Calculated properties

Ca2NH (11-20) [R-3m], t_film = 14.1 Å by HISS => ionization potential 3.5 eV